| compound | space group | case | theory | remark | result |
|---|---|---|---|---|---|
| Au2AsPO8 | C2 | - | N12 | doubtful: it relaxed to a cell whose proportions differ from the given one's by over 8% | calculated electronic band gap 1.9 eV |
| V2Ru(0001) surface | P-3m1 | d_slab = 13.3 Å | HSE12s | - | calculated electronic band gap 0.0 eV |
| SrMnAsO6 | P312 | - | HSE06 | doubtful: the run may have ended in a false, metastable or unconverged electronic or spin state | mean density of states in a window of roughly ±0.4 eV centred on EF 0.138 states/eV per atom; spin polarization near the Fermi level 99.92 % |
| ordered Ga0.8Al0.2Sb(100) surface | I-4m2 | d_slab = 8.7 Å | PBEsol | - | VBM depth below vacuum 4.6 eV |
| Pt3Pd2(110) surface | I4/mmm | d_slab = 5.8 Å | PBEsol | - | E_vac − EF 5.5 eV |
| BGO (bismuth germanate) | - | silver dopant on a germanium site, 1-in-6 replacement | LDA | - | total magnetization of the cell 0.999 μB; largest on-site spin moment 0.071 μB |
| Hf2Ru6C | Fm-3m | nitrogen dopant on a carbon site, 1-in-4 replacement | r2SCAN | - | ΔE_sub -0.1 eV |
| ordered Hg0.75Zn0.25S | - | slab model of the (010) surface, ≈8-Å-thick layer with the outermost S substituted by Te, indices in the ordered crystal's lattice basis | HSEsol | - | CBM depth below vacuum 3.9 eV |
| CaBiS2Br(010) surface | C2/m | d_slab = 6.0 Å | HSE12 | - | VBM depth below vacuum 6.3 eV |
| AuBi(010) surface | Fddd | d_slab = 9.1 Å | r2SCAN | - | calculated electronic band gap 0.0 eV |
| TaCo2 | Fd-3m | tungsten dopant on a tantalum site, 1-in-8 replacement | r2SCAN-L | - | mean density of states in a window of roughly ±0.4 eV centred on EF 1.380 states/eV per atom; spin polarization near the Fermi level -14.40 %; largest on-site spin moment 0.380 μB |
| PdNi4 | I4/m | (110) surface, 8.0 Å film | SevenNet-l3i5 (machine-learned potential) | - | specific surface energy 2.4 J/m² |
| CaAl2Te4 | - | (100) film, about 12 Å thick (on the ordered crystal's own axes), with Se for the outermost Te | HSE12 | - | calculated electronic band gap 2.9 eV |
| Hf3Fe2Cu(110) surface | P4/mmm | d_slab = 8.7 Å | r2SCAN+rVV10 | - | E_vac − EF 4.3 eV |
| La2PoH4 | R-3m | neutral H vacancy (6-fold site), 49-atom cell, from the pure elements | HSE06 | doubtful: it includes the strain energy of another functional's geometry | formation energy 1.0 eV |
| Ba2Pt5Au5 | Pmmm | strontium dopant on a barium site (next to 6 Au and 12 Pt), 1-in-4 replacement | AM05 | doubtful: it includes the strain energy of another functional's geometry | ΔE_sub -0.1 eV |